Simulation summary

trigonal BiSiTe3 [P-31m], Se incorporated on the Te sublattice by hybrid DFT (HSE06) → transition level above valence band (0/-2) 1.17 eV, transition level below conduction band (0/-2) 0.01 eV
orthorhombic ordered Mg0.5Zn0.5Se [Pmn2_1], Zn on the Se site, position 2a, x/a = 0, y/b = 0.38, z/c = 0.26 by hybrid DFT (HSE06) (remark: further charges may be stable) → transition level above valence band (+2/0) 1.66 eV, transition level below conduction band (+2/0) 1.32 eV
SrCa3Ge2 [Pmc21], As on Ge's site, site 2b at 0.5 0.15 0.28 by hybrid DFT (HSE06) → transition level above valence band (+1/0) 0.82 eV, transition level below conduction band (+1/0) 0.00 eV
Ba2MgGa2P4 [C2/m], La on Ba's site by DD-RSH-CAM → transition level above valence band (+1/0) 0.96 eV, transition level below conduction band (+1/0) 0.01 eV
monoclinic ordered In0.125Al0.875N [Cm], Dy incorporated on the In sublattice by hybrid DFT (HSE06) (remark: 4f levels left out) → transition level above valence band (+1/0) 0.32 eV, transition level below conduction band (+1/0) 4.23 eV
K2ThSeS2 [C2/m], Se vacancy by hybrid DFT (HSE06) (remark: further charges may be stable) → transition level above valence band (+2/+1) 2.13 eV, transition level below conduction band (+2/+1) 1.53 eV, transition level above valence band (+1/0) 3.05 eV, transition level below conduction band (+1/0) 0.62 eV
orthorhombic PbUO4 (lead uranate) [Pbcm], interstitial H atom by r2SCAN with HSE06 band edges → transition level above valence band (+1/0) 1.75 eV, transition level below conduction band (+1/0) 1.39 eV
B1 magnesium oxide, C incorporated on the Mg sublattice by DD-RSH-CAM (remark: further charges may be stable) → transition level above valence band (+2/+1) 4.54 eV, transition level below conduction band (+2/+1) 4.03 eV, transition level above valence band (+1/0) 5.55 eV, transition level below conduction band (+1/0) 3.02 eV, transition level above valence band (0/-2) 6.07 eV, transition level below conduction band (0/-2) 2.50 eV
monoclinic Ag2SiSe3 [P2_1/c], interstitial Si by hybrid DFT (HSE06) → transition level above valence band (+2/0) 0.69 eV, transition level below conduction band (+2/0) 1.00 eV, transition level above valence band (0/-1) 1.51 eV, transition level below conduction band (0/-1) 0.17 eV
monoclinic hafnium oxide [P2_1/c], La–vacancy complex (La_Hf–v_O) by hybrid DFT (HSE06) (remark: at or just beyond a band edge in HSE06) → transition level above valence band (-2/-3) 5.73 eV, transition level below conduction band (-2/-3) -0.04 eV
zincblende boron arsenide, missing B atom by DFT (r2SCAN) (remark: at or just beyond a band edge in HSE06) → transition level above valence band (+1/0) -0.10 eV
beta-lutetium pyrosilicate, interstitial Si by hybrid DFT (HSE06) → transition level above valence band (0/-2) 5.37 eV, transition level below conduction band (0/-2) 1.16 eV